DFT results

formula, symmetry, system, method, remark, result
OH⁺ + MoCl5 + 2e⁻ fragmentation channel of gas-phase MoCl5(OH) under electron impact, -, -, B2GP-PLYP-D3(BJ)//ωB97X-D3(BJ), not checked against measurements, thermochemical threshold energy at 0 K 15.11 eV
"amorphous Si2N2O surface terminated with 1.7 NH2, 3.4 OH and 3.4 NH groups per nm²", -, "reaction O-H* + Ge2H6 → O-GeH2(GeH3)* + H2, lateral cell area 1.18 nm², under 10 Pa of gas", transition-state theory on ωB97M-V//r2SCAN+rVV10, r2SCAN+rVV10 missed its lab check on sticking probabilities; its edge-sharing tetrahedra may be unusually reactive; one patch of a glass that a learned potential made; the slab has a lower form; with estimated vibrations, "log10 of the net rate per site in s⁻¹, ignoring competing reactions (150 °C) -17.1; log10 of the net rate per site in s⁻¹, ignoring competing reactions (250 °C) -13.9; log10 of the net rate per site in s⁻¹, ignoring competing reactions (350 °C) -11.8; log10 of the net rate per site in s⁻¹, ignoring competing reactions (450 °C) -10.2"
Si, -, "substitutional sulfur (S_Si), q = +1, 1 unpaired spin, defect density 1e20 cm⁻³, without phonon-carrier scattering", HSE06 (partly with r2SCAN force constants) + T-matrix and Boltzmann transport, "the same calculation in r2SCAN missed its lab check on dopants that give free carriers; leaves out scattering by the defect's spin or reorientation; from a small supercell, whose images affect the defect strongly", lattice thermal conductivity at 300 K (with only the defect's mass change) 172 W/(m K); lattice thermal conductivity at 300 K (with only the defect's force-constant change) 65.7 W/(m K)
wet-etch step in which HBr in water breaks the Ga-As bond of the GaAs cluster model Ga(OH)2(H2O)-AsH2, -, "3 more waters included explicitly, 1 mol dm⁻³ etchant with its components already associated, metal first takes up the new ligand", DLPNO-CCSD(T)/CBS//B3LYP-D4 plus ωB97M-V/SMD solvation, this method missed its lab check; includes the metal's uptake of water; the metal may hold too few waters, "Gibbs energy of the reactant complex relative to the separated reactants (25 °C) -25.7 kJ/mol; Gibbs energy of the first transition state relative to the separated reactants (Ga-Br forms, 25 °C) -8.5 kJ/mol; Gibbs energy of the first intermediate relative to the separated reactants (with the bond whole and a new group other than water on the metal, 25 °C) -46.3 kJ/mol; Gibbs energy of the second transition state relative to the separated reactants (H transfer, 25 °C) 38.5 kJ/mol; Gibbs energy of the second intermediate relative to the separated reactants (with the bond whole and a new group other than water on the metal, 25 °C) -6.9 kJ/mol; Gibbs energy of the product complex relative to the separated reactants (25 °C) -28.5 kJ/mol"
splitting of adsorbed Al(CH3CH(CH2)CH3)2F into surface-bound Al(CH3CH(CH2)CH3)2 and one fluorine adatom on the aluminum-terminated (110) face of Al3Ta, -, -, rev-vdW-DF2, -, Al-F distance in the transition state (breaking bond) 2.52 Å; magnitude of the transition state's imaginary frequency (rigid slab) 58 cm-1; net Bader charge on the adsorbate in the transition state -0.94 e; zero-point correction to the forward barrier -0.03 eV
4H-SiC, -, "aluminum incorporated on the silicon sublattice (Al_Si), 4H polytype, Si(h) site, q = -1, no phonon-carrier scattering, defect concentration 1×10²⁰ cm⁻³, directionally averaged", HSE06 (partly with r2SCAN force constants) + T-matrix and Boltzmann transport, the same calculation in r2SCAN missed its lab check on dopants that give free carriers, lattice thermal conductivity at 300 K (with only the defect's mass change) 471 W/(m K)
h-BN, #194, "hydrogen in an interstitial position neighboring hydrogen in an interstitial position (H_i–H_i), at the measured lattice, charge -1, spin 1/2, about C2h symmetry, nucleus: N with 3 B at 1.43 to 1.49 Å, 2.25 Å from the atom with the most spin, mean of 4 alike", r2SCAN on HSE06 geometries, this charge is never the stable one, quadrupole coupling eQVzz/h of ¹⁴N -0.33 MHz; net spin on the atom (in its Voronoi cell) 0.037 electrons
amorphous In-Ga-Zn oxide (In:Ga:Zn = 1:1:2), -, "O atom (bonded to 1 In, 1 Ga and 1 Zn; 3.10 Å from the defect) at an O vacancy (charge +2; the missing O was bonded to 1 Ga and 2 Zn; nearest metals Zn at 1.9 Å, Zn at 2.1 Å, Ga at 2.6 Å, Ga at 3.1 Å and Zn at 3.2 Å)", LAK on r2SCAN geometries, such values missed their lab check; a learned potential made the glass, quadrupole coupling C_Q of ¹⁷O 4.17 MHz
"AlMe2Cl adsorbed on GaN(10-10), with one F on each top Ga and one H on each top N", -, "non-dissociative adsorption, θ = 1.01 nm⁻²", r2SCAN+rVV10, "not checked against measurements; at best metastable, as a reacted form is lower in r2SCAN+rVV10", adsorption energy (against half a free [AlMe2Cl]2 molecule) -0.69 eV
w-Al0.75Sc0.25N:Ga with Ga at 16.7% of cation sites, -, "(0001) growth plane, -2% biaxial strain, disorder represented by a single quasi-random Al28Sc12Ga8N48 supercell", GGA-PBEsol, not checked against measurements, longitudinal sound speed along c at open circuit 8.93 km/s
amorphous Al2O3 with 7.2 OH per nm², -, "O atom (in CHO2; bonded to C; accepting an H bond from O) of reacted HCOOH (split into CHO2 (on Al) and H (on O)), coverage 0.90 per nm²", r2SCAN on r2SCAN+rVV10 geometries, "one small patch, and a learned potential made the glass; the surface is metastable, as it has a lower form; other products may be lower", "Bader charge of O (ground state) -1.24 e; Bader charge of O (with the core hole, counting its charge) -0.69 e; adsorbate's gain of Bader electrons with the core hole (which overstates the charge transfer) 0.15"
polar orthorhombic HfO2, #29, "hydrogen in an interstitial position (H_i), lowest-energy state along the hop path", GGA-PBEsol, not checked against measurements, "lowest principal value of the elastic dipole (positive if it expands the crystal) (charge -1, Fermi level at the valence band top) -0.7 eV; middle principal value of the elastic dipole (positive if it expands the crystal) (charge -1, Fermi level at the valence band top) 6.4 eV; highest principal value of the elastic dipole (positive if it expands the crystal) (charge -1, Fermi level at the valence band top) 8.9 eV"